Calculated properties

We ran r2SCAN on Ca3BN3 [P63/m] (at 300 K) and found that its a-axis lattice thermal conductivity is 7.5 W/(m·K), its lattice thermal conductivity along the b axis is 7.5 W/(m·K) and its κ_lat (c axis) is 10 W/(m·K).
We ran r2SCAN on MgF₂ [Pbcn, No. 60] (at 300 K) and found that its lattice thermal conductivity κL is 14 W/(m·K), its lattice thermal conductivity without isotope scattering is 14 W/(m·K), its phonon thermal conductivity κph in grains of size 100 nm is 11 W/(m·K), its thermal diffusivity of the lattice is 4.6 mm²/s, its volumetric heat capacity at constant volume is 3.12 MJ/(m³ K) and its mode-heat-capacity-weighted average anharmonic linewidth as a percentage of frequency is 1.1. Measurements on MgF2 (P42/mnm) find a thermal conductivity of 14.7 W/(m K) (ceramic, 300 K, hot pressed).
We ran r2SCAN on Ba2Cu2AlF12 [P-1] (at 300 K) and found that its a-axis lattice thermal conductivity is 1.9 W/(m·K), its lattice thermal conductivity along the b axis is 1.7 W/(m·K) and its κ_lat (c axis) is 1.7 W/(m·K).
When YCrS3 [Pnma] (at 600 K) is calculated with r2SCAN, the a-axis lattice thermal conductivity is 1.8 W/(m·K), the lattice thermal conductivity along the b axis is 1.4 W/(m·K) and the κ_lat (c axis) is 1.3 W/(m·K).